DFT results

gas-phase dissociation SiPhCl2⁻ → SiCl2 + Ph⁻
functional: ωB97M-V//ωB97X-D3(BJ)
remark: not checked against measurements
0 K dissociation energy: 3.67 eV

gas-phase unimolecular decomposition of the VO(OH)3 cation to V(OH)3 + O⁺
functional: ωB97M-V//ωB97X-D3(BJ)
remark: not checked against measurements; unsure, as CCSD(T) disagrees
0 K dissociation energy: 8.42 eV

gas-phase dissociation MoCpBr2⁻ → MoCpBr + Br⁻
functional: ωB97M-V//ωB97X-D3(BJ)
remark: not checked against measurements
0 K dissociation energy: 1.96 eV

the gas-phase dissociation GeMe2Br⁻ → GeMeBr + CH3⁻
functional: ωB97M-V//ωB97X-D3(BJ)
remark: not checked against measurements
0 K dissociation energy: 3.77 eV

gas-phase reaction RuOBr4⁻ → RuBr4⁻ + O
functional: ωB97M-V//ωB97X-D3(BJ)
remark: not checked against measurements; unsure, as CCSD(T) disagrees; a ground state's spin is unsure
0 K dissociation energy: 3.48 eV

gas-phase dissociation TeCl(NEtMe)⁻ → Te(NEtMe)⁻ + Cl
functional: ωB97M-V//ωB97X-D3(BJ)
remark: not checked against measurements
0 K dissociation energy: 2.60 eV

gas-phase dissociation Ir(dmae)2⁻ → Ir(dmae)⁻ + dmae, dmae: 2-dimethylaminoethoxo
functional: ωB97M-V//ωB97X-D3(BJ)
remark: not checked against measurements; a ground state's spin is unsure; more diffuse functions might bind the anion more; the ion is at best metastable
0 K dissociation energy: 5.10 eV

gas-phase dissociation GeMe3(NSi2H6)⁺ → GeMe2(NSi2H6) + CH3⁺
functional: ωB97M-V//ωB97X-D3(BJ)
remark: not checked against measurements
0 K dissociation energy: 4.71 eV

TaCl2Br2⁻(g) → TaCl2Br(g) + Br⁻(g)
functional: ωB97M-V//ωB97X-D3(BJ)
remark: not checked against measurements; a ground state's spin is unsure
0 K dissociation energy: 2.55 eV

the gas-phase dissociation GeCl3(OiPr)⁻ → GeCl3⁻ + OiPr
functional: ωB97M-V//ωB97X-D3(BJ)
remark: not checked against measurements
0 K dissociation energy: 1.45 eV

gas-phase dissociation ZnMe(OH)⁺ → ZnMe + OH⁺
functional: ωB97M-V//ωB97X-D3(BJ)
remark: not checked against measurements
0 K dissociation energy: 7.20 eV

gas-phase dissociation In(CH2Ph)Cl2⁺ → InCl2⁺ + CH2Ph
functional: ωB97M-V//ωB97X-D3(BJ)
remark: not checked against measurements
0 K dissociation energy: 2.02 eV